crystal & case & functional & remark & BE(Ta 4f7/2) relative to the Fermi edge with single-line experimental calibration [eV] \\
\hline
distorted, bare (100) slab of cubic TaN & surface Ta atom (bonded to 3 N, and to 2 O of the adsorbate; 0.2 Å above the adsorbate-free surface's top heavy atom) beside reacted O3 (split into 3 × O (on Ta)), adsorption density 0.65 nm⁻² & RPBE ΔSCF on r2SCAN+rVV10 geometries & its lab check passed, but had no case like this; the thin slab distorts; the surface is metastable, as it has a lower form; the slab is probably too thin, so it may be 0.4 eV off; its calibration, in a metal, may not carry over; other products may be lower & 24.36 \\